DFT results

formula	system	functional	remark	ground-state Bader charge of Al [e]	Q_Bader of Al (final state, incl. core-hole charge) [e]
a-Al2O3 with OH coverage of 7.2 nm⁻²	surface Al atom (bonded to 2 O, and to 2 F of the adsorbate; 0.5 Å below the adsorbate-free surface's top heavy atom) beside reacted F2 (split into 2 × F (on Al)), coverage 0.90 per nm²	r2SCAN on r2SCAN+rVV10 geometries	one small patch, and a learned potential made the glass; the surface is metastable, as it has a lower form; other products may be lower	2.50	3.03